* chalcopyrite CuInS<sub>2</sub>, (001)-plane biaxial strain: -2%: DFT-PBE a-axis lattice constant 5.468 Å, unit-cell parameter c 11.53 Å, mass density 4.673 g/cc, average nearest-neighbor distance 2.369 Å, shortest Cu–neighbor distance in the first coordination shell 2.324 Å, maximum first-shell bond length around copper 2.324 Å; vs measured: unstrained CuInS2 (chalcopyrite, I-42d): a = 5.528, c = 11.08 Å (298 K), density 4.75 g/cm³
* PbSi<sub>5</sub>N<sub>8</sub> in R-3m, (0001)-plane biaxial strain: +4.5%: DFT-PBE average volume per atom 10.4 Å³/atom
* B3AlP2As2 in R3m: DFT-PBE ΔE<sub>f</sub> -0.09 eV per atom
* ScLuAl<sub>2</sub>O<sub>6</sub> in I-42m: AM05 harmonic average of the effective mass of holes over crystal directions 1.042 m0